At the r²SCAN+rVV10 level, the Mössbauer signal from 193Ir nuclei in C₇H₁₉Cl₂IrOP₂ (space group Pc, #7) shows an Ir isomer shift relative to Ir metal of 0.58 mm/s.

At the DFT-r2SCAN level, Cu₄Ni₃Y₂ (space group Fmmm, #69) shows a Fermi-level density of states of 0.62 per eV per atom.

According to r²SCAN+rVV10, C6H4BrNO2Pb (space group C2/c) has an electron density-of-states effective mass of 8.9 m_0, a conduction-band effective DOS at room temperature of 6.7e+20 cm^-3, a CB1–CB2 separation of 0.00 eV, a hole mass of 4.8 m_0, a hole density-of-states effective mass of 6.0 m_0 and an effective density of states in the valence band at room temperature of 3.6e+20 cm^-3.

At the DFT-r2SCAN level, Co₄La₃Ge₄ (space group I4̄3m, #217) shows a Ge 4s orbital occupancy per atom of 1.4, an occupied Ge 4s band centre relative to E_F of -8.93 eV, a Ge 4p orbital occupancy per atom of 2.9 and an occupied Ge 4p band centre relative to E_F of -2.94 eV.

According to r²SCAN+SOC, WScBiO₆ (space group P3̄1c, #163) has a SOC-induced valence-band spin splitting of 0.00 meV, a valence-band spin-splitting coefficient α of 0.00 eV Å, a spin splitting of the conduction band of 0.00 meV and a CB spin-splitting coefficient α of 0.00 eV Å.

At the DFT-r2SCAN level, ZnAu₂Cu (space group P4/mmm, #123) shows a Zn NQCC (absolute value) of 1.63 MHz and a highest pure quadrupole resonance frequency of zinc of 0.489 MHz.

According to r²SCAN+rVV10, C9H5CrNO4 (space group P21/c) has a C 2p orbital occupancy per atom of 2.5, a band center ε_2p − E_VBM of occupied C states of -5.77 eV, an O 2p orbital occupancy per atom of 4.5 and a band center ε_2p − E_VBM of occupied O states of -5.99 eV.

At the DFT-r2SCAN level, Hf2TiO6 (space group P42/mnm) shows an electron density-of-states effective mass of 12 m_0, a conduction-band effective DOS at room temperature of 1.1e+21 cm^-3, a CB1–CB2 separation of 0.00 eV, a hole mass of 2.1 m_0, a hole density-of-states effective mass of 2.1 m_0 and an effective density of states in the valence band at room temperature of 7.8e+19 cm^-3.

At the r²SCAN+rVV10 level, TiO₇I₂ (space group Cmc2₁, #36) shows a Ti 3d orbital occupancy per atom of 2.0, a band center ε_3d − E_VBM of occupied Ti states of -3.23 eV, an I 5p orbital occupancy per atom of 2.2, a band center ε_5p − E_VBM of occupied I states of -5.40 eV, an O 2p orbital occupancy per atom of 4.9 and a band center ε_2p − E_VBM of occupied O states of -2.65 eV.

At the DFT-r2SCAN level, Ga₄Rh₅Ni (space group P4/mmm, #123) shows a local magnetic moment on Ni of 1.07 Bohr magnetons.

At the r²SCAN+U level, Li2CoSiO4 (space group Pna21) shows an elastic stiffness constant C44 of 50.7 GPa, an elastic stiffness constant C55 of 42.1 GPa and an elastic stiffness constant C66 of 48.0 GPa.

At the DFT-r2SCAN level, Pt₆PdSc (space group P4/mmm, #123) shows a product of resistivity and electron mean free path along the least favourable axis of 9.77 ×10⁻¹⁶ Ω m².

At the DFT-r2SCAN level, Pd₃Sr₂GeSb₄ (space group P4̄m2, #115) shows a volume-normalised absorption cross-section of a small spherical particle in water over 400–700 nm of 18 μm²/μm³ and a volume-normalised absorption cross-section of a small spherical particle in water over 700–1350 nm of 8.1 μm²/μm³.

According to DFT-r2SCAN, ZnLaKS₃ (space group Pnma, #62) has a band center ε_3d − E_VBM of occupied Zn states of -6.07 eV, a S 3p orbital occupancy per atom of 5.0 and a band center ε_3p − E_VBM of occupied S states of -1.66 eV.

According to r²SCAN+rVV10, Te₃SeO₈ (space group P1̄, #2) has a Te 5s orbital occupancy per atom of 1.5, a band center ε_5s − E_VBM of occupied Te states of -8.48 eV, a Te 5p orbital occupancy per atom of 1.8, a band center ε_5p − E_VBM of occupied Te states of -4.96 eV, a Se 4p orbital occupancy per atom of 2.1 and a band center ε_4p − E_VBM of occupied Se states of -4.86 eV.

At the r²SCAN+rVV10 level, PaO₂I (space group Cmcm, #63) shows a first-neighbor distance r(Pa–O) of 2.09 Å and a first-neighbor distance r(Pa–I) of 3.19 Å.